{"compound": "Mg5Pd4Sn", "space_group": "P4/mmm", "method": "GGA-PBEsol", "softest optical mode frequency at q = 0 (negative if unstable) [1/cm]": 40.91}
{"compound": "SrRhO6At", "space_group": "P312", "method": "PET-MAD-S 1.6 (machine-learned potential)", "softest optical mode frequency at q = 0 (negative if unstable) [1/cm]": 101.6}
{"compound": "MgZn4O5", "space_group": "Immm, no. 71", "method": "rigid-ion Morse (force field)", "softest optical mode frequency at q = 0 (negative if unstable) [1/cm]": 135.6}
{"compound": "Co3AlSi5", "space_group": "C2/c, no. 15", "method": "PET-OMat-S (machine-learned potential)", "softest optical mode frequency at q = 0 (negative if unstable) [1/cm]": 130.8}